Formula & Symmetry & System & Method & Remark & Result \\
\hline
cubic Ag3HfNaS4 & P-43m & neutral v_Na defect, 36-site supercell, all Δμ = 0 relative to the elemental phases & LDA & doubtful: it includes the strain energy of another functional's geometry & defect formation energy 2.9 eV \\
monoclinic AlInS2(100) surface & C2 & film thickness 20.0 Å & GGA-PBEsol & - & electron affinity 3.5 eV \\
Cs2SeCl6 & Fm-3m & (110) surface, 14.5 Å film & r²SCAN & - & electron affinity 4.1 eV \\
monoclinic Ag3RbTe2(110) surface & C2/m & film thickness 4.3 Å & r²SCAN & - & electron affinity 2.3 eV \\